## Cu₄Zn₃ (R3̄m, #166)
r²SCAN results
E_f: -0.09 eV atom⁻¹

## As₃La₅Te (P6₃/mcm, #193)
r²SCAN results
E_f: -1.40 eV atom⁻¹

## LiMnO₄Ta (Imma, #74)
r²SCAN+U results
E_f: -2.66 eV atom⁻¹

## Ba₂Hg₃I₂O₄ (C2/m, #12)
r²SCAN results
E_f: -1.40 eV atom⁻¹

## Cu₂Li₅Sc (P4/mmm, #123)
PBE results
E_f: -0.07 eV atom⁻¹

## HLuO₂ (P6₃/mmc, #194)
PBE results
E_f: -2.52 eV atom⁻¹

## BeScSi₂Ti (Cmcm, #63)
r²SCAN results
E_f: -0.64 eV atom⁻¹

## molybdenum nitride trichloride (MoNCl₃) (P4₂nm, #102)
rev-vdW-DF2 results
E_f: -0.77 eV atom⁻¹

## Sc2MgMn3P3 (Amm2)
r²SCAN results
E_f: -0.91 eV atom⁻¹

## BeC₂O₆Zn (I4̄2d, #122)
HSE06 results
E_f: -1.61 eV atom⁻¹

## ClLi₂P₃W₂ (P6₃/mmc, #194)
r²SCAN results
E_f: -0.88 eV atom⁻¹

## BeN₂Zr (Cm, #8)
PBE results
E_f: -1.18 eV atom⁻¹

## EuKMn₂O₆ (P4/mmm, #123)
r²SCAN results
E_f: -2.31 eV atom⁻¹

## strontium ferrate(IV) (SrFeO₃) (R3̄m, #166)
r²SCAN results
E_f: -2.26 eV atom⁻¹

## Cu₂FeHfS₄ (Pc, #7)
r²SCAN results
E_f: -0.83 eV atom⁻¹

## manganotapiolite (manganese tantalate)
r²SCAN results
E_f: -2.89 eV atom⁻¹